Simulation summary

Compound	Symmetry	Theory	Remark	ZnNi₂O₄–CdNi₂O₄ mixing energy (Fd-3m endmembers as reference) [meV/atom]
CdNi₄O₈Zn	F-43m, #216	PBEsol	doubtful: the cell and its end members may not have kept one structure	12.91